Formula & Symmetry & System & Theory & Remark & Surface energy [J/m2] \\
\hline
Hf4CN3(11-20) & P-3m1 & film 7.9 angstroms in thickness & PBEsol & - & 3.07 \\
Ir3Ni(110) & P4/mmm & film 7.6 angstroms in thickness & PET-OMat-S (machine-learned potential) & - & 2.70 \\
TaMo2CN2(11-20) & P-6m2 & film 8.7 angstroms in thickness & SevenNet-0 (machine-learned potential) & - & 1.86 \\
Ni3Ag3Sn2(11-20) & R-3m & film 4.3 angstroms in thickness & HSE06 & doubtful: it includes the strain energy of another functional's geometry & 1.05 \\